Computed values

| compound | space group | case | method | shortest O-Cu distance [Å] |
|---|---|---|---|---|
| Cu | No. 225 | interstitial O paired with Mo substituting for Cu, 108-site supercell, pair separation 4.12 Å, 1 common host neighbor, O coordinated by 6 Cu | r2SCAN | 1.94 |